tetragonal Tl₂Ba₂CuO₆, double counting: following, kelvin: 600 by PBEsol+DMFT at 600 K, paramagnetic → DMFT spectral gap in the paramagnetic state 0.0 eV, mass enhancement m*/m from DFT+DMFT 1.5, Sommerfeld constant per formula unit calculated within DMFT 2.5 mJ/(mol K²), maximum single-axis long-lived local moment of the paramagnetic phase from DMFT 0.1 μ_B, largest DMFT instantaneous local moment m_inst along the spin quantisation axis 0.73 μ_B
alpha-NaMnO₂ by r2SCAN+U → B_0 105 GPa